Calculated properties

Task: estimate the r²SCAN+rVV10 result for CF<sub>2</sub> adsorbed on hydroxylated bixbyite In<sub>2</sub>O<sub>3</sub>(111) with 3.4 × 10¹⁴ bridging OH per cm² (undissociated, 0.56 molecules/nm²) (remark: not checked against measurements; electrons probably enter the slab's conduction band, so it's sensitive to the cell and method; a lower structure may have been missed; a bond of the surface opens).
Answer: adsorption energy E<sub>ads</sub> (negative = exothermic) -2.38 eV

Task: estimate the ωB97M-V//r²SCAN+rVV10 result for Y(MeCp)3 adsorbed on α-cristobalite SiO2(101) with 4.9 single silanols per nm² (coverage 0.61 per nm², intact) (remark: the same calculation in r2SCAN+rVV10 missed its lab check).
Answer: adsorption energy E<sub>ads</sub> (negative = exothermic) -1.56 eV

Q: What does r²SCAN+rVV10 give for CoCp2 adsorbed on Si(100)-(2×1), with one Cl on each dimer atom (coverage 0.85 per nm², intact) (remark: not checked against measurements; the gap nearly closes, so it's sensitive to the cell and method)?
A: The adsorption energy E<sub>ads</sub> (negative = exothermic) is -0.92 eV.

Task: estimate the RPBE//rev-vdW-DF2 result for N<sub>2</sub>H<sub>4</sub> on EtCp-precovered Ru(0001) (1.9 EtCp/nm²) (lateral cell area: 1.59 nm²) (remark: the same calculation in rev-vdW-DF2 missed its lab check on clean surfaces).
Answer: E<sub>ads</sub> (negative if bound) 0.15 eV

Q: What does r²SCAN+rVV10//rev-vdW-DF2 give for H<sub>2</sub>O adsorbed on Al-terminated RuAl(100) precovered with 20.5 O per nm² (lateral cell area: 1.07 nm²) (remark: the same calculation in rev-vdW-DF2 missed its lab check on clean surfaces; the surface itself rearranges; the layer has a lower arrangement that the search missed; may include a further rebuilding of the surface)?
A: The E<sub>ads</sub> (negative if bound) is -1.45 eV and the adsorption energy difference from the bare surface (positive if weaker) is -0.76 eV.

Q: What does r²SCAN+rVV10 in VASP give for CoCp(CO)2 adsorbed on amorphous HfO2 with 6.7 OH per nm² (undissociated, 0.84 molecules/nm²) (remark: not checked against measurements; one small patch, and a learned potential made the glass)?
A: The adsorption energy E<sub>ads</sub> (negative = exothermic) is -1.03 eV.

Q: What does ωB97M-V//r²SCAN+rVV10 give for the SiH<sub>3</sub>Cl/β-Si<sub>3</sub>N<sub>4</sub>(0001) adsorption system with site densities of 6.0 per nm² for NH<sub>2</sub> and 6.0 per nm² for NH (undissociated, 0.67 molecules/nm²) (remark: not checked against measurements)?
A: The adsorption energy E<sub>ads</sub> (negative = exothermic) is -0.54 eV.

Q: What does r²SCAN+rVV10 give for SiCl<sub>2</sub>/fluorinated α-Al<sub>2</sub>O<sub>3</sub>(0001) (15.3 bridging F nm⁻²) (undissociated, 0.73 molecules/nm²) (remark: not checked against measurements)?
A: The adsorption energy E<sub>ads</sub> (negative = exothermic) is -0.29 eV.